* RhCl(CO)* dissociation into RhCl* and CO* on O-precovered Rh(211) (15.0 O/nm²), cell cross-section 1.07 nm^2: harmonic transition-state theory on RPBE//rev-vdW-DF2 (remark: the surface itself rearranges; the layer rearranges into a higher form than its reference, and a lower one may exist; an adsorbed state may be short-lived; the search may have missed a lower arrangement of the layer) base-10 logarithm of the per-site reverse rate constant in s⁻¹ at 300 °C and unit coverages 4.6